compound  symmetry  case  method  volume per atom [Å3/atom]
ScSrBa2  P4mm, No. 99  -  PET-MAD-S 1.6 (machine-learned potential)  47.8
GaMg2LiS4  I-42m, No. 121  -  r2SCAN meta-GGA  21.5
Bi5In2Ga3  I-4m2, No. 119  -  r2SCAN meta-GGA  34.6
HgMg3Se4  P-43m  -  LAK  27.7
Zn5S2Se3  Imm2  -2.4% uniaxial strain along [010]  Stillinger-Weber (force field)  21.5
Cd3HgS3Te  R3m  -  DFT (PBEsol)  27.0
PbPdTi  F-43m, No. 216  -  r2SCAN meta-GGA  20.6
ZnTi2Hf  P4/mmm, No. 123  -  PET-MAD-S 1.6 (machine-learned potential)  17.3
K2Ag2ThS4  C2/m  -  PET-OMat-S (machine-learned potential)  25.7
ZnB2O4  C2/c, No. 15  -  DFT (PBEsol)  8.0
BaSrAu4Ag2Zn4  C2/m  -  r²SCAN+D3(BJ)  20.9
ZnRh2Nb  I4/mmm, No. 139  -  PET-OMAD-S (machine-learned potential)  14.3
Zr2N  P-3m1, No. 164  -  TM  16.3
HgZnPd10  C2/m, No. 12  -  r2SCAN meta-GGA  15.2
Sr2AsCl  R-3m, No. 166  +2% (0001) biaxial strain  r²SCAN+rVV10  31.2
AlGaNP  P3m1, No. 156  at 4.5 GPa  DFT (PBEsol)  14.9